Simulation summary

Formula & Symmetry & System & Method & Calculated signed energy gap Eg including SOC (negative for overlapping bands) [eV] \\
\hline
KInSb3P & Pnma & temperature: 300, doping: 19 & r2SCAN's bands with HSE06's correction to the gap (with spin-orbit coupling) & 0.88 \\
Ca6Sn2NH & Fm-3m & temperature: 600, doping: 19 & r2SCAN's bands with HSE06's correction to the gap (with spin-orbit coupling) & 0.90 \\
HfTeS & P2/m & temperature: 600, doping: 20 & r2SCAN & -0.20 \\